DFT-LDA predicts that Ca3Mg2Al7 (100) (C2/m) (13.8 Å thick) has an electronic DOS in a window of about ±0.2 eV centered on the Fermi energy of 0.437 states/eV per atom.